Calculated properties

Q: What does r²SCAN shifted to the HSE06 gap give for rhombohedral Ca2AuN in R-3m?
A: The calculated energy difference ΔE (absorption onset minus band gap) is 0.13 eV, the photon energy at which the direct absorption coefficient reaches 10 μm⁻¹ is 1.85 eV, the absorption coefficient at 589 nm from direct transitions is 21 per μm and the η_max of an ideal 0.5 μm thick solar cell (direct transitions only) is 28.9 %.